| Crystal | Symmetry | Case | Theory | Strain energy per atom [meV per atom] | Shear stress component [GPa] |
|---|---|---|---|---|---|
| triniobium aluminide | P4/mmm | +3% shear, axes [110] and [001] | PET-OMat-S (machine-learned potential) | 2.518 | 1.558 |